{"compound": "wurtzite AlN", "space_group": "No. 186", "system": "pair made of a Zn substitutional on Al and a H interstitial defect (Zn_Al–H_i), q = 0", "method": "r2SCAN", "remark": "such values missed their lab check, which had only other elements", "mean initial-state Al 2p binding energy shift of 3 atoms at 2.9 Å from the defect centre, relative to the pristine crystal [eV]": 0.12, "mean initial-state Al 2p binding energy shift of 4 atoms at 3.1 Å from the defect centre, relative to the pristine crystal [eV]": -0.17, "mean initial-state Al 2p binding energy shift of 3 atoms at 3.4 Å from the defect centre, relative to the pristine crystal [eV]": -0.02}
{"compound": "α-Al2O3", "system": "pair made of a C substitutional on O and a H interstitial defect (C_O–H_i), q = +3", "method": "r2SCAN", "remark": "such values missed their lab check, which had only other elements", "Al 2p binding energy shift relative to defect-free bulk in the initial-state approximation (single atom 2.0 Å from the defect centre) [eV]": 1.56, "Al 2p binding energy shift relative to defect-free bulk in the initial-state approximation (single atom 2.3 Å from the defect centre) [eV]": 1.55, "Al 2p binding energy shift relative to defect-free bulk in the initial-state approximation (single atom 2.4 Å from the defect centre) [eV]": 1.42, "Al 2p binding energy shift relative to defect-free bulk in the initial-state approximation (single atom 2.8 Å from the defect centre) [eV]": 1.43, "Al 2p binding energy shift relative to defect-free bulk in the initial-state approximation (single atom 3.0 Å from the defect centre) [eV]": 1.27}
{"compound": "rhombohedral perovskite LaAlO3", "system": "O vacancy (VO), q = +2", "method": "r2SCAN", "remark": "such values missed their lab check, which had only other elements", "mean initial-state Al 2p binding energy shift of 2 atoms at 2.1 Å from the defect centre, relative to the pristine crystal [eV]": 0.28, "La 3d binding energy shift relative to defect-free bulk in the initial-state approximation (single atom 2.6 Å from the defect centre) [eV]": 0.23, "mean initial-state La 3d binding energy shift of 2 atoms at 2.8 Å from the defect centre, relative to the pristine crystal [eV]": 0.10, "La 3d binding energy shift relative to defect-free bulk in the initial-state approximation (single atom 2.9 Å from the defect centre) [eV]": 0.03}